r2SCAN on HSE06 geometries run on monoclinic Ga2O3, vanadium on the gallium site, charge +1, spin 1/2, on the Ga site with 6 O at a mean 2.00 Å, about Cs symmetry, nucleus: Ga with 4 O at 1.82 to 1.89 Å, 3.34 Å from the atom with the most spin, mean of 2 alike (remark: the isotropic part lacks core polarization; in a test radical the isotropic part was over 25% off the all-electron value) finished: ⁶⁹Ga isotropic hyperfine coupling = 7.57 MHz, anisotropic part (A∥ − a_iso)/2 of the ⁶⁹Ga hyperfine interaction = 0.40 MHz
DFT-HSE06 run on InGaZnO4 [#10], Li_Zn–Li_Zn complex, Ga and Zn ordered in rows, charge -1, spin 1/2, about Cs symmetry, nucleus: Ga with 4 O at 1.84 to 1.86 Å, 2.64 Å from the atom with the most spin (remark: the isotropic part lacks core polarization) finished: ⁶⁹Ga isotropic hyperfine coupling = -37.3 MHz, anisotropic part (A∥ − a_iso)/2 of the ⁶⁹Ga hyperfine interaction = -0.28 MHz
DFT-HSE06 run on hexagonal GaN, Zn_Ga–Sc_Ga complex, charge 0, spin 1/2, about Cs symmetry, nucleus: Ga with 4 N at 1.93 to 1.96 Å, 1.95 Å from the atom with the most spin, mean of 2 alike (remark: the isotropic part lacks core polarization) finished: ⁶⁹Ga isotropic hyperfine coupling = -88.1 MHz, anisotropic part (A∥ − a_iso)/2 of the ⁶⁹Ga hyperfine interaction = 1.69 MHz
DD-PBE0 on HSE06 geometries run on zinc-blende GaP [F-43m], N on P's site next to a vacancy of P, charge 0, spin 1/2, about C1 symmetry, nucleus: Ga with 1 N at 2.03 Å and 3 P at 2.38 to 2.40 Å, 3.39 Å from the atom with the most spin (remark: this charge is never the stable one; the isotropic part lacks core polarization) finished: ⁶⁹Ga isotropic hyperfine coupling = 99.8 MHz, anisotropic part (A∥ − a_iso)/2 of the ⁶⁹Ga hyperfine interaction = 4.75 MHz
r2SCAN on HSE06 geometries run on theta-Al2O3, Mg_Al–Ga_Al complex, charge +1, spin 1, on the Al site with 4 O at a mean 1.77 Å and the Al site with 6 O at a mean 1.93 Å, about C1 symmetry, nucleus: Ga with 4 O at 1.81 to 1.85 Å, part of the defect, 4.24 Å from the atom with the most spin (remark: the isotropic part lacks core polarization; in a test radical the isotropic part was over 25% off the all-electron value) finished: ⁶⁹Ga isotropic hyperfine coupling = -3.97 MHz, anisotropic part (A∥ − a_iso)/2 of the ⁶⁹Ga hyperfine interaction = 0.14 MHz
PBEsol on HSE06 geometries run on cassiterite (SnO2), Ta_Sn–Ga_Sn complex, charge +1, spin 1/2, about Cs symmetry, nucleus: Ga with 5 O at 1.94 to 2.16 Å, part of the defect, 2.16 Å from the atom with the most spin (remark: the isotropic part lacks core polarization) finished: ⁶⁹Ga isotropic hyperfine coupling = -41.1 MHz, anisotropic part (A∥ − a_iso)/2 of the ⁶⁹Ga hyperfine interaction = 0.53 MHz
DD-PBE0 on HSE06 geometries run on zinc-blende GaAs [F-43m], Si on As's site next to a vacancy of As, charge +1, spin 1/2, about Cs symmetry, nucleus: Ga with 4 As at 2.45 to 2.48 Å, 4.03 Å from the atom with the most spin (remark: this charge is never the stable one; the isotropic part lacks core polarization) finished: ⁶⁹Ga isotropic hyperfine coupling = 57.1 MHz, anisotropic part (A∥ − a_iso)/2 of the ⁶⁹Ga hyperfine interaction = 4.09 MHz